First-principles data

Crystal, System, Functional, Remark, Result
H-terminated Si₀.₅Ge₀.₅(100)-(2×1) (one H per dimer atom), "reaction Ge-H* + MoO2Cl2 → Ge-MoO2Cl* + HCl, 1.22 nm² supercell", optB88-vdW//r2SCAN+rVV10, r2SCAN+rVV10 missed its lab check on barriers; one random arrangement of the alloy, "ETS − EIS, with the adsorbed state as initial state (IS) 1.12 eV; transition-state energy relative to the separated reactants 0.59 eV"
bare TiN(100), "reaction C8H17S* → C8H16 + SH* at a full inhibitor layer of 1-octanethiol (bound by OctSH → C8H17S* + ½ H2; 5.6 per nm²), 1.78 nm² cell", optB88-vdW//r2SCAN+rVV10, r2SCAN+rVV10 missed its lab check on layers' densities and losses, activation energy barrier 2.98 eV; reaction energy to the adsorbed products 1.24 eV; reaction energy after desorption of the gaseous product 2.07 eV; E_des of the gaseous product 0.83 eV
"Si(100)-(2×1), with one H on each dimer atom, carrying the product of Si-H* + Ru(C6H6)(chd) → Si-Ru(C6H6)(chd·H)*", "reaction Ru(C6H6)(chd·H)* + H2 → RuH(C6H6)* + chd·H2, 1.18 nm² cell", HSE06-D3(BJ)//r2SCAN+rVV10, not checked against measurements; a higher saddle may lie on the way; a lower path may exist; the saddle covers only part of the step, "ETS − EIS, with the adsorbed state as initial state (IS) 1.03 eV; transition-state energy relative to the separated reactants 0.93 eV"
(0001)-oriented 4H-SiC whose topmost Si atoms each carry one OH, "reaction O-H* + Ru(PhEt)(Et-chd) → O-Ru(Et-chd)(PhEt·H)* (Ru(PhEt)(Et-chd) = (1-ethyl-1,4-cyclohexadiene)(ethylbenzene)ruthenium), 0.98 nm² supercell", HSE06-D3(BJ)//r2SCAN+rVV10, r2SCAN+rVV10 missed its lab check on barriers; a lower path may exist; crowded by its periodic images; on the hexagonally stacked one of this polytype's two terraces, "ETS − EIS, with the adsorbed state as initial state (IS) 2.41 eV; transition-state energy relative to the separated reactants 1.48 eV"
Ta(110) (clean surface), "reaction SiMe3(NMe2) → SiMe3* + NMe2* (SiMe3(NMe2) = (dimethylamino)trimethylsilane), 1.23 nm² supercell", rev-vdW-DF2//r2SCAN+rVV10, r2SCAN+rVV10 missed its lab check on barriers; a higher saddle may lie on the way; an unconfirmed saddle, "ETS − EIS, with the adsorbed state as initial state (IS) 0.56 eV; transition-state energy relative to the separated reactants -0.38 eV"
bare Pt(111), "reaction MoCl5 → MoCl4* + Cl* at a full inhibitor layer of pyridine (bound by pyridine → C5H4N* + ½ H2; 4.2 per nm²), 1.67 nm² cell", r2SCAN+rVV10, "not checked against measurements; the adsorbed precursor is ionized, so this holds only at about one per cell", "ETS − EIS, with the adsorbed state as initial state (IS) 1.00 eV"
Mo(110) (clean surface), "reaction CHO2* + H2 → HCOOH + H* at a full inhibitor layer of HCOOH (bound by HCOOH → CHO2* + ½ H2; 7.2 per nm²), 1.54 nm² supercell", optB88-vdW//r2SCAN+rVV10, r2SCAN+rVV10 missed its lab check on layers' densities and losses; a lower path may exist; the saddle may be that of another motion, "ETS − EIS, with the adsorbed state as initial state (IS) 1.58 eV; transition-state energy relative to the separated reactants 1.45 eV"
Cu(111) (clean surface), "reaction C2F3O2* + H2 → CF3COOH + H* at a full inhibitor layer of CF3COOH (bound by CF3COOH → C2O2F3* + ½ H2; 6.1 per nm²), 1.48 nm² supercell", rev-vdW-DF2//r2SCAN+rVV10, r2SCAN+rVV10 missed its lab check on layers' densities and losses, "ETS − EIS, with the adsorbed state as initial state (IS) 0.59 eV; transition-state energy relative to the separated reactants 0.70 eV; ΔEr for forming the adsorbed products from the non-interacting reactants -0.07 eV; reaction energy from the separated reactants to the separated products 0.37 eV; E_des of the gaseous product 0.44 eV"
aminated m-HfO₂(001) with 3.8 bridging NH₂/nm² and 3.8 bridging OH/nm², "reaction Ru(tmm)(CO)3 → Ru(tmm)(CO)2* + CO (Ru(tmm)(CO)3 = tricarbonyl(trimethylenemethane)ruthenium), 1.06 nm² supercell", ωB97M-V//r2SCAN+rVV10, "r2SCAN+rVV10 missed its lab check on barriers; a lower path may exist; a lower, reacted state exists; the slab has a lower form", "ETS − EIS, with the adsorbed state as initial state (IS) 1.50 eV"
"GaN(0001), with OH on three in four of the top Ga atoms and H2O on the rest", "reaction Ru(tmm)(CO)3 → Ru(tmm)(CO)2* + CO (Ru(tmm)(CO)3 = tricarbonyl(trimethylenemethane)ruthenium), 1.05 nm² cell", optB88-vdW//r2SCAN+rVV10, r2SCAN+rVV10 missed its lab check on barriers; the polar slab has an unscreened field; the slab has a lower form, "ETS − EIS, with the adsorbed state as initial state (IS) 1.61 eV; transition-state energy relative to the separated reactants 1.00 eV"
amorphous WO3 with 4.1 OH per nm² (a model of tungsten's native oxide), "reaction Ru(chd)(CO)3 → C9H7O3Ru* + H* (by C-H scission; Ru(chd)(CO)3 = tricarbonyl(1,3-cyclohexadiene)ruthenium), 1.46 nm² cell", HSE06-D3(BJ)//r2SCAN+rVV10, r2SCAN+rVV10 missed its lab check on barriers; a higher saddle may lie on the way; an unconfirmed saddle; one patch of a glass that a learned potential made, "ETS − EIS, with the adsorbed state as initial state (IS) 2.29 eV; transition-state energy relative to the separated reactants 1.34 eV"
H-terminated Ru(0001) with one H atom in every fcc hollow, "reaction MoOCl4 → MoCl4* + O*, 1.01 nm² supercell", rev-vdW-DF2//r2SCAN+rVV10, r2SCAN+rVV10 missed its lab check on barriers; crowded by its periodic images; the adsorbed molecule is an ion, "ETS − EIS, with the adsorbed state as initial state (IS) 1.74 eV"
hydroxylated wurtzite ZnO(0001) (5.6 bridging OH/nm²), "reaction MoF6 → MoF5* + F*, 1.08 nm² supercell", r2SCAN+rVV10, this method missed its lab check on barriers; includes a rearrangement of the surface; other bonds change too; the polar slab has an unscreened field, "ETS − EIS, with the adsorbed state as initial state (IS) 0.22 eV"
Rh(111) (clean surface), "reaction Ru(tmm)(CO)3 → C7H5O3Ru* + H* (by C-H scission; Ru(tmm)(CO)3 = tricarbonyl(trimethylenemethane)ruthenium) at a full inhibitor layer of (dimethylamino)trimethylsilane (bound by SiMe3(NMe2) → SiC5H14N* + ½ H2; 2.0 per nm²), less one molecule per cell,, 0.99 nm² supercell", r2SCAN+rVV10, not checked against measurements; crowded by its periodic images; r2SCAN+rVV10's magnetism here may be an artefact, "ETS − EIS, with the adsorbed state as initial state (IS) 0.57 eV"
Ge(100)-(2×1):H with one H per dimer atom, "reaction Ge-H* + SiHCl3 → Ge-Cl* + SiH2Cl2, 1.28 nm² supercell", optB88-vdW//r2SCAN+rVV10, r2SCAN+rVV10 missed its lab check on barriers, "ETS − EIS, with the adsorbed state as initial state (IS) 1.19 eV; transition-state energy relative to the separated reactants 0.79 eV"
W(110) (clean surface), "reaction Ru(acac)3 → C15H20O6Ru* + H* (by C-H scission; Ru(acac)3 = tris(acetylacetonato)ruthenium), 1.48 nm² supercell", RPBE//r2SCAN+rVV10, r2SCAN+rVV10 missed its lab check on barriers; a lower path may exist; crowded by its periodic images; the adsorbed molecule has a nearly broken bond, "ETS − EIS, with the adsorbed state as initial state (IS) 1.51 eV"